First-principles data

| Formula | Space group | System | Functional | Remark | Average DOS within approximately ±0.4 eV of the Fermi level [states/eV per atom] |
|---|---|---|---|---|---|
| V3B2 | P4/mbm | As substituting for V (12-fold site), 1 in 18 | r²SCAN | - | 0.362 |
| monoclinic LaTi3O7 | P21/m | - | WC | doubtful: the average over energy may be far from the value at the Fermi level itself, and can even change the other way | 0.290 |
| hexagonal Ti3Ir2Ge3 | P-62m | - | MS0 | doubtful: the cell isn't fully relaxed | 0.569 |
| tetragonal TiCoNi2Al4 | P4/mmm | hafnium incorporated on the titanium sublattice, 1 in 4 | r²SCAN | - | 0.522 |
| rhombohedral Y5C | R-3m | - | GGA-PBEsol | - | 1.167 |
| rhombohedral NbWS4 | R3m | neutral vacant sulfur site (site 7 of 8), 36-atom cell | GFN1-xTB (tight binding) | - | 0.518 |
| triclinic Sr3PdGa3 | P-1 | - | vdW-DF3-opt2 | - | 0.742 |
| monoclinic Ag2Cu3NiSn2 | Pm | neutral antisite copper on the silver sublattice (next to 2 Ag, 6 Cu and 4 Sn), 32-atom cell | GGA-PBEsol | - | 0.366 |